Simulation summary

| Formula | Symmetry | Case | Method | Remark | Result |
|---|---|---|---|---|---|
| InMg8 | No. 139 | point defect V_Mg (q = 0) (next to 2 In and 10 Mg), in the magnesium-rich limit, using a cell of 27 atoms | r2SCAN+D3(BJ) | - | energy of formation 0.93 eV |
| BiGa2P | No. 122 | - | hybrid DFT (HSE06) | doubtful: it includes the strain energy of another functional's geometry | heat of formation -0.22 eV/atom |
| (100)-oriented LaMg2Zn4 surface | No. 139 | 10.4 Å thick | DFT (r2SCAN) | - | average nearest-neighbor distance 2.716 Å; geometric slab thickness excluding atomic radii 9.484 Å; shortest interatomic distance 2.529 Å |
| GeLa2Ni2Si | No. 99 | point defect V_Ni (q = 0), supercell of 24 atoms | hybrid DFT (HSE06) | - | DOS within ~0.4 eV of EF 0.589 states/eV per atom |